Formula & Symmetry & System & Functional & Remark & Calculated bandgap energy [eV] \\
\hline
Pb2CuZnO4 & P4/mmm & on the lattice of Pb2CuCdO4 & GGA-PBE & - & 0.00 \\
rhombohedral Al$_3$InO$_6$ & R3 & -1.5% biaxial strain in the (10-10) plane & PBE0@PBE & - & 6.00 \\
tetragonal Ga$_2$InP$_3$ & I-4m2 & - & HSE06@PBE & - & 1.95 \\
trigonal Si$_5$Ge$_{11}$ & P3m1 & - & WC & doubtful: the gap is so narrow that the bands may be crossed or inverted & 0.09 \\